Simulation summary

HSE06 predicts that Pd2BiTe [P-6m2] (-2.4% uniaxial strain along [1-100]) has a density of electronic states g(E) within roughly 0.2 eV on either side of the Fermi level of 0.380 states/eV per atom, a mean magnitude of the group velocity on the Fermi surface of 6.608 10⁵ m/s, a strain energy Es of 1.778 meV atom⁻¹ and a uniaxial normal stress (compression negative) of -1.267 GPa.
PBEsol predicts that ScAuAg intermetallic [I4mm] has a density of electronic states g(E) within roughly 0.2 eV on either side of the Fermi level of 0.366 states/eV per atom, a mean magnitude of the group velocity on the Fermi surface of 5.462 10⁵ m/s, a Voigt–Reuss–Hill shear modulus of 48.00 GPa, a polycrystalline Young's modulus (Hill) of 127.2 GPa, an elastic stiffness constant C11 of 147.5 GPa and an elastic stiffness constant C12 of 118.5 GPa.
PBEsol gives CrCo5 intermetallic [Cmmm] (with the lattice vectors of CrRh5) a density of electronic states g(E) within roughly 0.2 eV on either side of the Fermi level of 1.735 states/eV per atom, a spin polarization near the Fermi level of -6.75 % and a largest atomic spin magnetic moment of 1.939 Bohr magnetons.
PBEsol predicts that Ti2Ir2Co2ZnAl [P-4m2] has a density of electronic states g(E) within roughly 0.2 eV on either side of the Fermi level of 0.410 states/eV per atom, a spin polarization near the Fermi level of 73.34 %, a Voigt–Reuss–Hill shear modulus of 65.59 GPa, a polycrystalline Young's modulus (Hill) of 179.0 GPa, an elastic stiffness constant C11 of 351.8 GPa and an elastic stiffness constant C12 of 104.0 GPa.
GAM gives Ca3Y intermetallic [Cmmm] a density of electronic states g(E) within roughly 0.2 eV on either side of the Fermi level of 1.837 states/eV per atom and a mean magnitude of the group velocity on the Fermi surface of 1.758 10⁵ m/s.
HSE06 predicts that UIr2Ge2 (uranium iridium germanide) [I4/mmm] (remark: not the ground state) has a density of electronic states g(E) within roughly 0.2 eV on either side of the Fermi level of 0.386 states/eV per atom, a spin polarization near the Fermi level of 36.04 % and a largest atomic spin magnetic moment of 2.677 Bohr magnetons.
HSE06 predicts that Ga [Im-3m] has a density of electronic states g(E) within roughly 0.2 eV on either side of the Fermi level of 0.340 states/eV per atom and a mean magnitude of the group velocity on the Fermi surface of 19.53 10⁵ m/s.
LDA gives Co4Ru5 intermetallic [I4/mmm] (+1% [110] uniaxial strain) a density of electronic states g(E) within roughly 0.2 eV on either side of the Fermi level of 1.246 states/eV per atom.
r²SCAN gives Fe4Co3Mn intermetallic [Pmmm] (with the lattice vectors of Fe4Pt3Mn) a density of electronic states g(E) within roughly 0.2 eV on either side of the Fermi level of 0.940 states/eV per atom, a spin polarization near the Fermi level of -71.32 % and a largest atomic spin magnetic moment of 3.873 Bohr magnetons.
r2SCAN-L predicts that HfNb2Mo intermetallic [Immm] has a density of electronic states g(E) within roughly 0.2 eV on either side of the Fermi level of 1.135 states/eV per atom and a mean magnitude of the group velocity on the Fermi surface of 3.986 10⁵ m/s.
HSE06 predicts that Ni3Pd intermetallic [I4/mmm] (remark: doubtful: the run may have ended in a false, metastable or unconverged electronic or spin state) has a density of electronic states g(E) within roughly 0.2 eV on either side of the Fermi level of 0.392 states/eV per atom, a spin polarization near the Fermi level of -44.46 % and a largest atomic spin magnetic moment of 1.062 Bohr magnetons.
rev-vdW-DF2 predicts that PtAgIr6 intermetallic [P4/mmm] has a density of electronic states g(E) within roughly 0.2 eV on either side of the Fermi level of 1.499 states/eV per atom.
SCAN+rVV10 gives Sr2RuS4 [I4/mmm] (at 2 GPa) a density of electronic states g(E) within roughly 0.2 eV on either side of the Fermi level of 0.607 states/eV per atom.
r²SCAN gives Mn4GaC2As [P-6m2] (ferromagnetic) a density of electronic states g(E) within roughly 0.2 eV on either side of the Fermi level of 0.479 states/eV per atom, a spin polarization near the Fermi level of -18.96 % and a largest atomic spin magnetic moment of 2.604 Bohr magnetons.
LDA predicts that Ir3Rh3Al2 intermetallic [Pmmm] has a density of electronic states g(E) within roughly 0.2 eV on either side of the Fermi level of 0.934 states/eV per atom.
PBEsol predicts that ordered Nb0.8Ta0.2W [P4/mmm] has a density of electronic states g(E) within roughly 0.2 eV on either side of the Fermi level of 0.643 states/eV per atom.
PBEsol predicts that Mn3FePd4 intermetallic [P2/m] (ε_biax = +1% in the (001) plane) has a density of electronic states g(E) within roughly 0.2 eV on either side of the Fermi level of 0.695 states/eV per atom, a spin polarization near the Fermi level of -54.89 %, a largest atomic spin magnetic moment of 3.827 Bohr magnetons, a strain energy Es of 2.479 meV atom⁻¹ and a ⟨σ∥⟩ (tension positive) of 2.948 GPa.
vdW-DF-C09 predicts that PtAg3Cu4 intermetallic [Pmm2] has a density of electronic states g(E) within roughly 0.2 eV on either side of the Fermi level of 0.245 states/eV per atom.
HSE06 predicts that TaMnIrNi intermetallic [Pmmm] (with the lattice vectors of VMnIrNi) has a density of electronic states g(E) within roughly 0.2 eV on either side of the Fermi level of 0.340 states/eV per atom, a spin polarization near the Fermi level of -65.58 % and a largest atomic spin magnetic moment of 3.156 Bohr magnetons.
PBEsol gives Pr2Fe2O3Se2 [I4/mmm] (ε_biax = -3% in the (001) plane) (remark: doubtful) a density of electronic states g(E) within roughly 0.2 eV on either side of the Fermi level of 2.154 states/eV per atom and a strain energy Es of 14.07 meV atom⁻¹.
HSE06 predicts that Co2NiAl [P4/mmm] has a density of electronic states g(E) within roughly 0.2 eV on either side of the Fermi level of 0.268 states/eV per atom, a spin polarization near the Fermi level of 10.15 % and a largest atomic spin magnetic moment of 1.979 Bohr magnetons.
AM05 predicts that Au3Ni4In2 intermetallic [C2/m] has a density of electronic states g(E) within roughly 0.2 eV on either side of the Fermi level of 0.532 states/eV per atom.
LDA gives trizinc diarsenide (Zn3As2) [P-3m1] (with the lattice vectors of Zn3Sb2) a density of electronic states g(E) within roughly 0.2 eV on either side of the Fermi level of 0.256 states/eV per atom.
MS2 predicts that Zr6CrAs2 (zirconium chromium arsenide) [P-62m] (at 15 GPa) has a density of electronic states g(E) within roughly 0.2 eV on either side of the Fermi level of 0.712 states/eV per atom.
HSE12 gives HfAg8 intermetallic [I4/mmm] a density of electronic states g(E) within roughly 0.2 eV on either side of the Fermi level of 0.434 states/eV per atom.
LDA gives La2HfScGa4 intermetallic [P4/mmm] a density of electronic states g(E) within roughly 0.2 eV on either side of the Fermi level of 0.685 states/eV per atom.
PBEsol gives YS [P63/mmc] (started as wurtzite) a density of electronic states g(E) within roughly 0.2 eV on either side of the Fermi level of 0.725 states/eV per atom, a mean magnitude of the group velocity on the Fermi surface of 4.550 10⁵ m/s and a relative energy (rocksalt phase = 0) of 282.1 meV atom⁻¹.
r2SCAN+D3(BJ) predicts that ZrTaSTe3 [P3m1] (ε_biax = +3% in the (0001) plane) has a density of electronic states g(E) within roughly 0.2 eV on either side of the Fermi level of 0.646 states/eV per atom, a strain energy Es of 16.05 meV atom⁻¹ and a ⟨σ∥⟩ (tension positive) of 3.113 GPa.
PBEsol gives GaIn4AsSb4 [R3m] (+1% uniaxial strain along [0001]) a density of electronic states g(E) within roughly 0.2 eV on either side of the Fermi level of 0.078 states/eV per atom, a strain energy Es of 0.724 meV atom⁻¹ and a uniaxial normal stress (compression negative) of 0.726 GPa.
AM05 predicts that KBiRu2O6 (potassium bismuth ruthenium oxide) [P4/mmm] has a density of electronic states g(E) within roughly 0.2 eV on either side of the Fermi level of 0.519 states/eV per atom.
LDA predicts that PtZn2Sn intermetallic [P63/mmc] (remark: doubtful: the k-mesh, or the interpolation on it, may be too coarse) has a density of electronic states g(E) within roughly 0.2 eV on either side of the Fermi level of 0.234 states/eV per atom.
r2SCAN-L predicts that Cs2WBr4I2 [I4/mmm] (remark: doubtful: a missing or small moment may come from starting with too little spin, or none) has a density of electronic states g(E) within roughly 0.2 eV on either side of the Fermi level of 1.383 states/eV per atom.